Simulation summary

The reaction O-H* + AlCl3 → O-AlCl2* + HCl (first ligand exchange) on hydroxylated bixbyite In2O3(111), with 3.4 bridging OH per nm² (1.78 nm² cell) was studied in rev-vdW-DF2//r2SCAN+rVV10 (remark: not checked against measurements), where its adsorption energy before reaction (negative if bound) equals -2.81 eV, its energy of reaction between isolated reactants and isolated products equals -1.42 eV, its best-site reaction energy including product desorption, from separated reactants to separated products (best of the sites found) equals -1.69 eV, its E_rxn with the gaseous product still adsorbed, relative to the separated reactants equals -1.76 eV and its desorption energy of the gas-phase product equals 0.34 eV.
Within RPBE//rev-vdW-DF2, OH adsorbed on Mo(110) precovered with 4.5 N(CH3)2 per nm² (1.12 nm² cell) (remark: the same calculation in rev-vdW-DF2 missed its lab check on clean surfaces) is found to have an E_f (vs. H2O(g), H2(g)) of -0.36 eV and a ΔΔE_ads vs. clean surface (positive = weaker binding) of 0.53 eV.
a Ti vacancy in a stack of amorphous ZrO2 between TiN(001) electrodes with 5.2 more O per nm² (in the electrode's outer plane at interface 1, at a site bonded to 5 N + 1 O, 8.6×10¹³ per cm²) was studied in LAK (remark: one site in one model; includes another atom's leaving its site; includes a wider rearrangement of the stack; not checked against measurements), where its formation energy (EF = electrode Fermi level, μ_Ti from hcp Ti) equals 3.90 eV.
Within HSE06, polar orthorhombic (Pca21) HfO2 with Mg on 6.25% of the cation sites and Mo on 6.25% of the cation sites (stress-free, one quasi-random Hf28Mg2Mo2O64 cell) (remark: not checked against measurements) is found to have a cell length a of 5.252 angstrom, a b-axis length of 5.011 angstrom and a lattice constant c of 5.051 angstrom.
The etch step (*O)SiF3 + HCl(g) + NH3(g) → *OH + NH3(g) + SiClF3(g) (HCl breaking the last Si-O back bond, with NH3 as the proton's relay; once the site has reacted with 2 HF) on SiO2(101) surface in the α-cristobalite phase with a silanol number of 4.9 OH/nm² (single silanols) (A_cell = 1.63 nm²) was studied in HSE06-D3(BJ)//r2SCAN+rVV10 with a ωB97M-V cluster correction (remark: r2SCAN+rVV10 missed its lab check on barriers; a better way to the gas may need less; a higher saddle may lie on the way; a proton is already shared or passed in the adsorbed state; the saddle covers only a later part of the step), where its maximum energy increase from any state to any later state along the reaction path, counting desorption equals 2.49 eV.
Within optB88-vdW//rev-vdW-DF2, O elimination from adsorbed CH3C(O)CHC(CH2)O to adsorbed CH3C(O)CHCCH2 on Si-terminated PtSi(011) (lattice axes b < a < c) carrying 15.8 preadsorbed Si/nm² (slab cell with a surface area of 1.58 nm²) (remark: not checked against measurements; the surface itself rearranges; the layer rearranges into a higher form than its reference, and a lower one may exist; the search may have missed a lower arrangement of the layer) is found to have a reaction energy relative to isolated adsorbed species, without coadsorbate interactions of -0.53 eV.
gaseous AsH(NEt2)2 (name: bis(diethylamino)arsine) was studied in binary-encounter-Bethe (BEB) theory on G0W0 levels//ωB97X-D3(BJ) (remark: this method missed its lab check), where its peak electron-impact total ionization cross section (TICS) equals 33.6 Å².
Within PBEsol on HSE06 geometries, a Ga atom occupying an Al lattice site next to the Al vacancy in wurtzite AlN (charge 0, spin 3/2, about Cs symmetry, nucleus: N with 3 Al at 1.86 to 1.88 Å, with the most spin, mean of 2 alike) is found to have an isotropic part of the nitrogen-14 hyperfine tensor of 7.59 MHz, a ¹⁴N dipolar HFCC A_dip (A∥ = A_iso + 2A_dip) of 9.28 MHz, a CQ(¹⁴N) of 4.00 MHz and a net spin within the atom's Voronoi cell of 0.628 electrons.